First-principles data

DD-r2SCANH with spin-orbit coupling gives CsAlS2 (C2/c) a calculated band gap E_g of 5.9 eV.
r2SCAN+U predicts that Cs3CuO3 (C2/m) has a calculated band gap E_g of 1.4 eV.
DD-r2SCANH with spin-orbit coupling gives Ra4Ba2Hf5TiO18 (P-3m1) a calculated band gap E_g of 5.0 eV.
HSE gives Sr4Dy2NiGa2O11 (C2/m) (remark: 4f levels left out) a calculated band gap E_g of 4.2 eV.
HSE gives Ca₂PbSiO₄I₂ (P1̄) a calculated band gap E_g of 4.7 eV.
HSE gives Os₂ZrSn (Fm3̄m) a calculated band gap E_g of 1.1 eV.
r²SCAN predicts that antiperovskite Ca3SnO (Pm-3m) (remark: without spin-orbit coupling) has a calculated band gap E_g of 0.1 eV.
DFT-LDA predicts that Ti₂V₂W₂Zn (I4/mmm) has a calculated band gap E_g of 0.0 eV.